DFT results

formula  space group  method  remark  magnetic moment per atom [μB/atom]
CoBaN  Cmcm  DFT (PBEsol)  -  0.0
GeV<sub>2</sub>S<sub>4</sub>  Pm  r2SCAN+rVV10  -  0.6
Al<sub>2</sub>Zn<sub>2</sub>HgNb<sub>2</sub>Si<sub>2</sub>  P-1  DFT (r2SCAN)  -  0.0
Sc<sub>2</sub>Mn<sub>2</sub>Se<sub>5</sub>  R3m  r2SCAN+rVV10  the magnetic order is undecided  0.1
GaPt<sub>2</sub>B<sub>2</sub>  P-3m1  DFT (r2SCAN)  -  0.0
Cr2Ge  Pnma  DFT (r2SCAN)  -  0.0
InCo<sub>6</sub>N<sub>3</sub>  P4/nmm  DFT (r2SCAN)  the magnetic order is undecided  0.8
MoNi<sub>2</sub>O<sub>6</sub>  P6<sub>3</sub>22  r2SCAN+U  -  0.2